Computed values

- MgZnTeSe in R3m: AFQMC on cohesion (against r2SCAN+rVV10) correction by AFQMC to the cohesive energy -0.13 eV per atom
- K2Ti2O5 (potassium dititanate) in C2/m: AFQMC on cohesion (against r2SCAN) correction by AFQMC to the cohesive energy -0.14 eV per atom
- anti-Ruddlesden-Popper Ba4Sb2O: AFQMC on cohesion (against r2SCAN+rVV10) correction by AFQMC to the cohesive energy -0.29 eV per atom
- zinc-blende CuCl in F-43m: AFQMC on cohesion (against r2SCAN) correction by AFQMC to the cohesive energy 0.01 eV per atom